First-principles data

| Crystal | Case | Method | Seebeck coefficient α for a doping density of 1e+18/cm³ at 900 K [uV/K] | Seebeck coefficient α for a doping density of 1e+19/cm³ at 900 K [uV/K] | Seebeck coefficient α for a doping density of 1e+20/cm³ at 900 K [uV/K] | Seebeck coefficient α for a doping density of 1e+21/cm³ at 900 K [uV/K] |
|---|---|---|---|---|---|---|
| rock-salt yttrium antimonide | electrons | HSE06 + SOC | -22 | -22 | -24 | -30 |